Calculated properties

| compound | symmetry | theory | result |
|---|---|---|---|
| GaTh | Pnma, orthorhombic | DFT-r2SCAN | mean Bader effective charge QB of Th 1.23 e; mean Bader effective charge QB of Ga -1.23 e |
| Ho6Ni2Sn | Immm | DFT-r2SCAN | mean Bader effective charge QB of Ho 0.99 e; mean Bader effective charge QB of Ni -1.89 e; mean Bader effective charge QB of Sn -2.13 e |
| Cu₂U₂As₃O | P4/nmm, tetragonal | DFT-r2SCAN | mean Bader effective charge QB of U 1.89 e; mean Bader effective charge QB of Cu 0.13 e; mean Bader effective charge QB of As -0.91 e; mean Bader effective charge QB of O -1.31 e |
| Ti4AlGe7 | I-4m2 | DFT-r2SCAN | mean Bader effective charge QB of Ti 1.26 e; mean Bader effective charge QB of Al 1.05 e; mean Bader effective charge QB of Ge -0.87 e |
| TaLiCl₆ | P-31m, trigonal | r2SCAN+rVV10 | mean Bader effective charge QB of Li 0.91 e; mean Bader effective charge QB of Ta 2.61 e; mean Bader effective charge QB of Cl -0.59 e |
| Ag7Au2In2Sn | Imm2 | DFT-r2SCAN | mean Bader effective charge QB of Ag -0.05 e; mean Bader effective charge QB of Au -0.58 e; mean Bader effective charge QB of In 0.63 e; mean Bader effective charge QB of Sn 0.25 e |
| CuSrBaSi | R3m, rhombohedral | r2SCAN+rVV10 | mean Bader effective charge QB of Ba 0.96 e; mean Bader effective charge QB of Sr 0.75 e; mean Bader effective charge QB of Cu -0.57 e; mean Bader effective charge QB of Si -1.13 e |
| In₄PtSc | Cmcm, orthorhombic | DFT-r2SCAN | mean Bader effective charge QB of Sc 1.54 e; mean Bader effective charge QB of Pt -1.66 e; mean Bader effective charge QB of In 0.03 e |
| Cs₄PoO₅ | I4, tetragonal | DFT-r2SCAN | mean Bader effective charge QB of Cs 0.84 e; mean Bader effective charge QB of Po 2.75 e; mean Bader effective charge QB of O -1.22 e |
| Co₂RbO₄ | Pmmn, orthorhombic | r2SCAN+U | mean Bader effective charge QB of Rb 0.88 e; mean Bader effective charge QB of Co 1.58 e; mean Bader effective charge QB of O -1.01 e |
| Ag₇Cu₂Pd₂ | C2/m, monoclinic | DFT-r2SCAN | mean Bader effective charge QB of Pd -0.29 e; mean Bader effective charge QB of Cu 0.16 e; mean Bader effective charge QB of Ag 0.04 e |
| Y₈As₄P₃S | R-3m, rhombohedral | DFT-r2SCAN | mean Bader effective charge QB of Y 1.84 e; mean Bader effective charge QB of As -1.85 e; mean Bader effective charge QB of P -1.92 e; mean Bader effective charge QB of S -1.53 e |
| Sr2AuZn4Ge3 | P-4m2 | DFT-r2SCAN | mean Bader effective charge QB of Sr 1.39 e; mean Bader effective charge QB of Au -0.92 e; mean Bader effective charge QB of Zn 0.12 e; mean Bader effective charge QB of Ge -0.78 e |
| PtCoP | F-43m, cubic | DFT-r2SCAN | mean Bader effective charge QB of Co 0.44 e; mean Bader effective charge QB of Pt -0.45 e; mean Bader effective charge QB of P 0.01 e |
| CeCoSnH2 | P63/mmc | DFT-r2SCAN | mean Bader effective charge QB of Ce 1.61 e; mean Bader effective charge QB of Co -0.33 e; mean Bader effective charge QB of Sn -0.34 e; mean Bader effective charge QB of H -0.47 e |
| RbGePo₃ | P-1, triclinic | r2SCAN+rVV10 | mean Bader effective charge QB of Rb 0.78 e; mean Bader effective charge QB of Ge 0.20 e; mean Bader effective charge QB of Po -0.33 e |